## Bi10Se3 in R-3m, P substituting for Se (3-fold site), 1 in 12
r2SCAN+D3(BJ)-ATM results
substitution energy E_sub: 1.01 eV

## CaNiCN in P4/nmm, B substituting for N, 1 in 8
LDA results
remark: doubtful: it includes the strain energy of another functional's geometry
substitution energy E_sub: 4.28 eV

## Sr₂Al₃Sn in R3̄m, Na-on-Sr substitution (NaSr), 1 in 8
r2SCAN results
substitution energy E_sub: 0.97 eV

## V2Ru3Ir3 in P-6m2, Cu substituting for Ir, 1 in 9
HSE06 results
substitution energy E_sub: 1.32 eV